Crystal, Case, Theory, Mean length of its Si-Si bonds to the surface (before the kick) [Å], Si-Cl bond length within the group (before the kick) [Å], Q_Bader(group) before recoil [e]
"Si(111), with one H on each top Si atom, then modified (added HCl: 0.9 per nm²)", "recoil ejection of SiCl from the surface, kick along the outward normal to the group SiCl as a whole, which has 3 Si-Si bonds to the surface and whose Si lies 2.24 Å below the highest atom, 1.15 nm² cell at 0 K", r2SCAN, 2.34, 2.09, -0.16